## zircon ScVO$_4$
PBEsol with ACBN0's U's results
average p-shell U value of the most electronegative anion from the ACBN0 functional: 8.2 eV

## Y2(CN2)NBr in Cmmm
PBEsol with ACBN0's U's results
average p-shell U value of the most electronegative anion from the ACBN0 functional: 4.1 eV

## BaGeTeO$_6$ in P$\bar{6}$c2, #188
PBEsol with ACBN0's U's results
average p-shell U value of the most electronegative anion from the ACBN0 functional: 7.3 eV

## BiZn$_2$VO$_6$ in P$\bar{1}$, #2
PBEsol with ACBN0's U's results
average p-shell U value of the most electronegative anion from the ACBN0 functional: 6.4 eV

## (HNO$_3$)(XeF$_2$) in Pnma, #62
PBEsol with ACBN0's U's results
average p-shell U value of the most electronegative anion from the ACBN0 functional: 5.1 eV

## calcite-type InBO$_3$ in R$\bar{3}$c, #167
PBEsol with ACBN0's U's results
average p-shell U value of the most electronegative anion from the ACBN0 functional: 8.3 eV

## ZnInGaO$_4$ in R3m, #160
PBEsol with ACBN0's U's results
average p-shell U value of the most electronegative anion from the ACBN0 functional: 5.9 eV

## chalcopyrite AgInS$_2$
PBEsol with ACBN0's U's results
average p-shell U value of the most electronegative anion from the ACBN0 functional: 2.4 eV

## Tl$_3$Co(NO$_2$)$_6$ in Fm$\bar{3}$, #202
PBEsol with ACBN0's U's results
average p-shell U value of the most electronegative anion from the ACBN0 functional: 4.6 eV